Calculated properties

1. La2Ni2ON3 (space group Fmmm, orthorhombic): GAM (remark: doubtful: it includes the strain energy of another functional's geometry) formation energy from the elements -0.42 eV atom⁻¹
2. LaAu4Sb (space group F-43m, cubic): DFT-HSE06 formation energy from the elements -0.49 eV atom⁻¹
3. KIF6 (space group R-3): r2SCAN+D3(BJ)-ATM formation energy from the elements -2.08 eV atom⁻¹
4. BeAl2Te2Se2 (space group P1, triclinic): r2SCAN+rVV10 formation energy from the elements -0.73 eV atom⁻¹
5. InHOS (space group P2_1/m, monoclinic): DFT (LDA) (remark: doubtful: it includes the strain energy of another functional's geometry) formation energy from the elements -1.18 eV atom⁻¹
6. Ca2AuZn2 (space group Immm): DFT-PBEsol formation energy from the elements -0.46 eV atom⁻¹
7. Cu5Ga (space group Cmmm, orthorhombic): r2SCAN+D3(BJ)-ATM formation energy from the elements -0.07 eV atom⁻¹
8. SnGeSi (space group Imm2): DFT-r2SCAN formation energy from the elements 0.09 eV atom⁻¹